Calculated properties

Q: What does r²SCAN give for the (11-20) surface plane of Al2C2NbZr3 [P3m1, #156] (6.5 Å thick layer)?
A: The electronic DOS in a window of about ±0.2 eV centered on the Fermi energy is 0.562 states/eV per atom.

Q: What does optB88-vdW give for the (10-11) surface plane of Ir2PdY4 [R-3m, #166] (8.2 Å thick layer)?
A: The electronic DOS in a window of about ±0.2 eV centered on the Fermi energy is 0.835 states/eV per atom.